DFT results

- InGaZnO₄ in the amorphous phase, Zn atom (bonded to 5 O; 2.80 Å from the defect) at interstitial H (charge +1; as a hydroxyl; nearest metals Ga at 2.4 Å, Zn at 2.5 Å, Zn at 2.7 Å, Zn at 2.8 Å and Ga at 2.9 Å): LAK on r2SCAN geometries (remark: such values missed their lab check; a learned potential made the glass; includes a lasting rearrangement of the glass) quadrupole coupling C_Q of ⁶⁷Zn -32.5 MHz